{"formula": "Mg4In2N", "sg": "I41/amd", "xc": "r²SCAN", "wavelength (dip in reflectance) [nm]": 660, "reflectance (dip in reflectance) [%]": 51}
{"formula": "BaAgIn₂", "sg": "R3m, rhombohedral", "xc": "r²SCAN", "wavelength (dip in reflectance) [nm]": 550, "reflectance (dip in reflectance) [%]": 43}
{"formula": "DyRhBi", "sg": "P-62m", "xc": "r²SCAN", "wavelength (dip in reflectance) [nm]": 540, "reflectance (dip in reflectance) [%]": 42}
{"formula": "Zr₆RuRh₅", "sg": "Cmmm, orthorhombic", "xc": "r²SCAN", "wavelength (dip in reflectance) [nm]": 490, "reflectance (dip in reflectance) [%]": 37}
{"formula": "Zr₃TaSi₂", "sg": "Fmm2, orthorhombic", "xc": "r²SCAN", "wavelength (dip in reflectance) [nm]": 470, "reflectance (dip in reflectance) [%]": 48}
{"formula": "YScPtAu", "sg": "P4mm, tetragonal", "xc": "r²SCAN", "wavelength (dip in reflectance) [nm]": 450, "reflectance (dip in reflectance) [%]": 23}
{"formula": "HfZrSb", "sg": "I4/mmm, tetragonal", "xc": "r²SCAN", "wavelength (dip in reflectance) [nm]": 410, "reflectance (dip in reflectance) [%]": 36}
{"formula": "Sc₂MgSiC", "sg": "P4/mmm, tetragonal", "xc": "r²SCAN", "wavelength (dip in reflectance) [nm]": 700, "reflectance (dip in reflectance) [%]": 44}
{"formula": "Sc₂CoZn", "sg": "Cmcm, orthorhombic", "xc": "r²SCAN", "wavelength (dip in reflectance) [nm]": 730, "reflectance (dip in reflectance) [%]": 38}
{"formula": "BaPd2InSb", "sg": "P4/nmm", "xc": "r²SCAN+rVV10", "wavelength (dip in reflectance) [nm]": 440, "reflectance (dip in reflectance) [%]": 37}
{"formula": "TmRh₃C", "sg": "Pm-3m, cubic", "xc": "r²SCAN", "wavelength (dip in reflectance) [nm]": 740, "reflectance (dip in reflectance) [%]": 48}
{"formula": "Ce₂Ni₂In", "sg": "P4/mbm, tetragonal", "xc": "r²SCAN", "wavelength (dip in reflectance) [nm]": 490, "reflectance (dip in reflectance) [%]": 51}
{"formula": "SrCu₄In₂", "sg": "I4/mcm, tetragonal", "xc": "r²SCAN", "wavelength (dip in reflectance) [nm]": 630, "reflectance (dip in reflectance) [%]": 49}
{"formula": "HfCuZn₁₁", "sg": "C2/m, monoclinic", "xc": "r²SCAN", "wavelength (dip in reflectance) [nm]": 520, "reflectance (dip in reflectance) [%]": 56}
{"formula": "Sc₂Rh₃Pt₃", "sg": "Pmmm, orthorhombic", "xc": "r²SCAN", "wavelength (dip in reflectance) [nm]": 540, "reflectance (dip in reflectance) [%]": 47}
{"formula": "Sc₂WSi₂", "sg": "P4/mbm, tetragonal", "xc": "r²SCAN", "wavelength (dip in reflectance) [nm]": 700, "reflectance (dip in reflectance) [%]": 44}